reaction Pt(CH3)3(Cp)* → Pt(CH3)2(Cp)* + CH3* on Pt(111)
functional: rev-vdW-DF2
remark: this method missed its lab check
activation barrier from the adsorbed reactant: 1.49 eV
energy of the transition state relative to the gas-phase reactant: 0.21 eV